formula & system & theory & remark & O 1s XPS binding energy shift (initial-state approximation) referenced to the mean of all O sites in the defect-free film [eV] & initial-state O 1s core-level binding energy shift relative to the same atom in the defect-free structure [eV] \\
\hline
InGaZnO₄ (amorphous, low density, 4.75 g/cm³) & O atom (bonded to 1 In and 2 Zn; 3.38 Å from the defect) at interstitial H (charge -1; as a hydroxyl; nearest metals Zn at 2.4 Å, In at 2.7 Å, Ga at 3.0 Å, Zn at 3.4 Å and Zn at 4.0 Å) & DFT (r2SCAN) & not checked against measurements; a learned potential made the glass; metals trap two of the electrons, and in HSE06 such forms are almost never as stable as charge +1; includes a lasting rearrangement of the glass; without the cell's charged background, about 0.2 eV higher per unit of positive charge; with the core hole its sign may differ & -0.29 & -0.45 \\